Computed values

optB88-vdW gives a Ga-on-Si substitution (Ga_Si) (site 3 of 4) in SnSi4C5 [#156] (1 out of 12) a calculated largest energy gap near the Fermi level of 1.396 eV and a calculated energy of the lowest unoccupied state relative to the highest occupied state of 0.000 eV.

vdW-DF-cx predicts that Cl substituting for S in antifluorite Li2S [Fm-3m] (7.69% Cl) has a calculated largest energy gap near the Fermi level of 3.481 eV and a calculated energy of the lowest unoccupied state relative to the highest occupied state of 0.000 eV.

DFT-LDA predicts that Sb substituting for Ge (site 3 of 3) in SiGe [C2/m] (16.7% Sb) has a calculated largest energy gap near the Fermi level of 0.478 eV and a calculated energy of the lowest unoccupied state relative to the highest occupied state of 0.000 eV. Measurements on Si0.5Ge0.5 (alloy, amorphous) find an optical gap of 1.43 eV (film, hydrogenated a-Si,Ge:H, about 50 at.% Ge, magnetron sputtered, Tauc plot).

HSEsol gives CdHgCa2S4 [#156] a calculated largest energy gap near the Fermi level of 1.648 eV and a calculated energy of the lowest unoccupied state relative to the highest occupied state of 1.648 eV.

DFT (PBE) predicts that a neutral O vacancy (V_O) (site 2 of 4) in BaSrTi2O6 [#38] (30 atoms per supercell) (remark: doubtful: the moment doesn't fit the electron count, so bands are partly filled on this k-mesh) has a calculated largest energy gap near the Fermi level of 2.078 eV and a calculated energy of the lowest unoccupied state relative to the highest occupied state of 0.000 eV. In experiments on Ba0.5Sr0.5TiO3 (alloy, Pm-3m), the optical gap is 3.2 eV (film, spin-coated at 8000 rpm on Si(100), annealed 850 C, reflectance Tauc plot).

HSE03 predicts that a Sn-on-In substitution (Sn_In) in InGaAl2N4 [#111] (1 out of 4) has a calculated largest energy gap near the Fermi level of 2.691 eV and a calculated energy of the lowest unoccupied state relative to the highest occupied state of 0.000 eV.

DFT (r2SCAN) predicts that a neutral interstitial Li atom (Li_i) in BiSbS3 [#2] (30 atoms per supercell) has a calculated largest energy gap near the Fermi level of 0.620 eV and a calculated energy of the lowest unoccupied state relative to the highest occupied state of 0.000 eV.

revTPSS gives YLuO3 [#155] a calculated largest energy gap near the Fermi level of 4.261 eV and a calculated energy of the lowest unoccupied state relative to the highest occupied state of 4.261 eV.

DFT (PBE) predicts that a neutral O self-interstitial (O_i) in GeSi3O8 [#65] (24 atoms per supercell) has a calculated largest energy gap near the Fermi level of 3.514 eV and a calculated energy of the lowest unoccupied state relative to the highest occupied state of 3.514 eV.

hybrid DFT (HSE06) predicts that MgBe4SSe4 [#44] has a calculated largest energy gap near the Fermi level of 3.404 eV and a calculated energy of the lowest unoccupied state relative to the highest occupied state of 3.404 eV.

HSEsol predicts that ScIn3O6 [#146] has a calculated largest energy gap near the Fermi level of 3.362 eV and a calculated energy of the lowest unoccupied state relative to the highest occupied state of 3.362 eV.

DFT (PBEsol) gives a P-on-Se substitution (P_Se) in a sheet of MoSe2 (7.14% P-doped) a calculated largest energy gap near the Fermi level of 1.309 eV and a calculated energy of the lowest unoccupied state relative to the highest occupied state of 0.086 eV.

DFT (r2SCAN) gives Hg substituting for Ga (site 6 of 6) in Ga3P2As [Cm] (16.7% Hg) a calculated largest energy gap near the Fermi level of 0.778 eV and a calculated energy of the lowest unoccupied state relative to the highest occupied state of 0.000 eV.

rVV10 predicts that an I-on-Se substitution (I_Se) (3-fold site) in antimonselite (Sb2Se3) (1 out of 24) has a calculated largest energy gap near the Fermi level of 0.612 eV and a calculated energy of the lowest unoccupied state relative to the highest occupied state of 0.000 eV. Measurements on undoped Sb2Se3 (Pnma) find a band gap of 1.2 eV (300 K).

DFT-LDA gives a Cl-on-O substitution (Cl_O) (4-fold site) in Sc2O3 [#12] (1 out of 18) a calculated largest energy gap near the Fermi level of 3.406 eV and a calculated energy of the lowest unoccupied state relative to the highest occupied state of 0.000 eV. When undoped Sc2O3 (cubic, Ia-3) is measured, the band gap is 6.0 eV.

PBE0@PBE predicts that orthorhombic Ba2SiO4 has a calculated largest energy gap near the Fermi level of 7.395 eV and a calculated energy of the lowest unoccupied state relative to the highest occupied state of 7.395 eV.

hybrid DFT (HSE06) gives wurtzite MgO a calculated largest energy gap near the Fermi level of 5.007 eV and a calculated energy of the lowest unoccupied state relative to the highest occupied state of 5.007 eV. As measured, MgO (rock-salt, Fm-3m) has a band gap of 7.8 eV (approximate).

HSE06@PBE gives WSeTe [P-6m2] a calculated largest energy gap near the Fermi level of 1.076 eV and a calculated energy of the lowest unoccupied state relative to the highest occupied state of 1.076 eV.

hybrid DFT (HSE06) predicts that a neutral O vacancy (V_O) (3-fold site) in a sheet of HAlO2 (32 atoms per supercell) has a calculated largest energy gap near the Fermi level of 5.909 eV and a calculated energy of the lowest unoccupied state relative to the highest occupied state of 5.909 eV.

DFT (PBE) predicts that Ge2STe [#8] (-2% biaxial strain in the (100) plane (hexagonal {0001})) has a calculated largest energy gap near the Fermi level of 0.361 eV and a calculated energy of the lowest unoccupied state relative to the highest occupied state of 0.361 eV.

mBJ predicts that a neutral Se antisite on the S site (Se_S) (site 2 of 2) in Cd2SSe [#156] (32 atoms per supercell) has a calculated largest energy gap near the Fermi level of 2.097 eV and a calculated energy of the lowest unoccupied state relative to the highest occupied state of 2.097 eV.

DFT (r2SCAN) gives AlGa2As3 [I-4m2] a calculated largest energy gap near the Fermi level of 1.064 eV and a calculated energy of the lowest unoccupied state relative to the highest occupied state of 1.064 eV.

r²SCANh gives orthorhombic BaTiO3 a calculated largest energy gap near the Fermi level of 3.399 eV and a calculated energy of the lowest unoccupied state relative to the highest occupied state of 3.399 eV. In experiments on BaTiO3 (tetragonal, P4mm), the band gap is 3.2 eV.

DFT (r2SCAN) gives a neutral N vacancy (V_N) in sinoite (Si2N2O) (30 atoms per supercell) a calculated largest energy gap near the Fermi level of 1.749 eV and a calculated energy of the lowest unoccupied state relative to the highest occupied state of 1.320 eV.